compound & system & method & remark & result \\
\hline
amorphous In-Zn-O with In:Zn = 1:2 & O atom (of those within 4 Å) whose 1s level changes most at an O vacancy (charge 0) & r²SCAN with half a core hole & such values missed their lab check; a learned potential made the glass; some sites may ionize in a larger cell; some sites aren't minima in HSE06; some sites include a lasting rearrangement of the glass & 1σ width of the distribution of O K-edge absorption centroid shifts over 26 sites 0.18 eV; O K-edge XAS center-of-mass shift vs. the same atom with no defect (avg. of the 8 sites with 2 O–In and 2 O–Zn bonds) -0.13 eV; O K-edge XAS center-of-mass shift vs. the same atom with no defect (avg. of the 3 sites with 1 O–In and 2 O–Zn bonds) 0.09 eV; O K-edge XAS center-of-mass shift vs. the same atom with no defect (avg. of the 9 sites with 1 O–In and 3 O–Zn bonds) -0.08 eV \\
amorphous In-Zn-O with In:Zn = 1:3 & O atom (of those within 4 Å) whose 1s level changes most at an O vacancy (charge +2) & r²SCAN with a full core hole & such values missed their lab check; a learned potential made the glass; some sites include a lasting rearrangement of the glass & 1σ width of the distribution of O K-edge absorption centroid shifts over 34 sites 0.29 eV; O K-edge XAS center-of-mass shift vs. the same atom with no defect (avg. of the 8 sites with 2 O–In and 2 O–Zn bonds) -0.01 eV; O K-edge XAS center-of-mass shift vs. the same atom with no defect (avg. of the 14 sites with 1 O–In and 3 O–Zn bonds) -0.01 eV; ΔE$_{centroid}$(O K-edge), defect minus pristine at the same atom, mean of 8 sites bonded to 4 Zn -0.10 eV \\